Simulation summary

| Compound | Symmetry | Theory | Remark | Result | experimental value |
|---|---|---|---|---|---|
| ZrSiAs | P4/nmm, #129 | DFT-r2SCAN | - | heat of formation -0.82 eV per atom | - |
| In3Hf5B | P63/mcm, #193 | DFT-r2SCAN | - | mean Bader basin volume V_Bader of Hf 16.5 Å3; mean Bader basin volume V_Bader of In 27.3 Å3; mean Bader basin volume V_Bader of B 15.4 Å3 | - |
| GaAu4Ba2Si3 | P-4m2, #115 | DFT-r2SCAN | - | Vzz(Ba) 3.35 ×10²¹ V/m²; asymmetry parameter of the electric field gradient at Ba 0.35; absolute value of eQV_zz/h at the barium nucleus 19.1 MHz; highest ν_NQR(Ba) 9.77 MHz; Vzz(Ga) -4.89 ×10²¹ V/m²; asymmetry parameter of the electric field gradient at Ga 0.00 | - |
| Tb2SrS4 | Pnma, #62 | DFT-HSE06 | 4f levels left out | theoretical smallest valence-to-conduction band separation at the same k-point 2.67 eV | band gap = 2.88 eV (orthorhombic) |
| AuTh3C | Cmcm, #63 | DFT-r2SCAN | - | Vzz(C) 0.22 ×10²¹ V/m²; asymmetry parameter of the electric field gradient at C 0.75 | - |
| Ga2VNb3C2 | P3m1, #156 | DFT-r2SCAN | - | ρ × λ (worst axis) 35.8 ×10⁻¹⁶ Ω m² | - |
| La3InTe6 | Cmc21 | r2SCAN+rVV10 | - | first-neighbor distance r(In–Te) 2.77 Å; first-neighbor distance r(La–Te) 3.15 Å | - |
| Au2BaP | I-4m2, #119 | r2SCAN+rVV10 | - | reflectance at 450 nm 47 %; reflectance at 550 nm 34 %; reflectance at 633 nm 27 %; reflectance at 650 nm 27 % | - |
| BiAg2Sc | P4/mmm, #123 | DFT-r2SCAN | - | Sc 3d contribution to N(EF) in states per eV per Sc atom 0.61; Ag 4d contribution to N(EF) in states per eV per Ag atom 0.037; Bi 6s contribution to N(EF) in states per eV per Bi atom 0.009; Bi 6p contribution to N(EF) in states per eV per Bi atom 0.12 | - |
| Ni7Mg2Ca3 | R-3m, #166 | DFT-r2SCAN | - | NN Ni–Ni separation 2.45 Å; first-neighbor distance r(Mg–Ni) 2.56 Å; first-neighbor distance r(Ca–Ni) 2.90 Å; first-neighbor distance r(Ca–Mg) 3.00 Å | - |
| LiGeSbSe3 | P3m1, #156 | DFT-r2SCAN | - | absolute value of eQV_zz/h at the germanium nucleus 4.52 MHz; highest ν_NQR(Ge) 0.754 MHz; Vzz(Sb) 1.75 ×10²¹ V/m²; asymmetry parameter of the electric field gradient at Sb 0.00; absolute value of eQV_zz/h at the antimony nucleus 22.9 MHz; highest ν_NQR(Sb) 6.87 MHz | - |
| MgAgGa2 | P4/mmm | DFT-r2SCAN | - | ε′(633 nm) -22; ε2 at 633 nm 22 | - |
| Sc2SrSe4 | Cmcm, #63 | DFT-HSE06 | - | theoretical smallest valence-to-conduction band separation at the same k-point 1.85 eV; theoretical band gap with SOC 1.26 eV | - |
| CsRb2AlBi2 | Ibam | r2SCAN+rVV10 | - | mean net atomic charge of Cs from Bader analysis 0.65 e; mean net atomic charge of Rb from Bader analysis 0.72 e; mean net atomic charge of Al from Bader analysis 1.22 e; mean net atomic charge of Bi from Bader analysis -1.66 e | - |
| Ag6SbF12 | R-3, #148 | DFT-r2SCAN | - | total spin moment M_spin with spin–orbit coupling (SOC) 0.96 μB per formula unit | - |
| NaAuS2O8 | P21/c, #14 | DFT-r2SCAN | - | density of states effective mass for electrons 25 m_0; conduction band effective density of states Nc at room temperature 3.1e+21 per cm³; energy separation to the next conduction band 0.00 eV; effective mass (holes) 6.4 m_0; m*_DOS,h 5.7 m_0; effective density of states in the valence band at room temperature 3.4e+20 per cm³ | - |
| MoP4O12 | P-1 | r2SCAN+U | - | bulk modulus 34 GPa | - |
| VRaN2 | Cmce, #64 | DFT-HSE06 | - | theoretical band gap Eg 1.17 eV | - |
| In9Ba19N9 | C2/m, #12 | r2SCAN+rVV10 | - | ρ × λ (worst axis) 540 ×10⁻¹⁶ Ω m² | - |
| C8H10O4 | P21/c, #14 | r2SCAN+rVV10 | - | effective hole mass along a direction 4° from the a axis 2.7 m_0; effective hole mass parallel to b 14 m_0; effective hole mass along a direction tilted 4° from the normal to the a–b plane 25 m_0 | - |
| Al4Sc5Y | P4/mmm, #123 | DFT-r2SCAN | - | d ln μ/d ln V of the magnetic moment μ 3.17; bulk modulus B 69.0 GPa | - |
| PaAc2Rb2Se6 | C2/m, #12 | r2SCAN+rVV10 | - | magnitude of the Pa spin magnetic moment with spin-orbit coupling 0.89 μB; total spin moment M_spin with spin–orbit coupling (SOC) 0.93 μB per formula unit | - |
| PtCaBa3 | P41, #76 | DFT-r2SCAN | - | theoretical band gap with SOC 0.00 eV | - |
| melilite-type ZnCa2Si2O7 | - | r2SCAN shifted to the HSE06 gap | - | optical absorption edge at 1 μm⁻¹ (direct transitions only) 6.34 eV; theoretical energy difference ΔE (absorption onset minus band gap) 0.42 eV; optical absorption edge at 10 μm⁻¹ (direct transitions only) 7.43 eV; direct optical absorption coefficient α at λ = 589 nm 0.00 per μm; ideal solar conversion efficiency of a 0.5 micron thick PV cell without phonon-assisted absorption 0.0 % | - |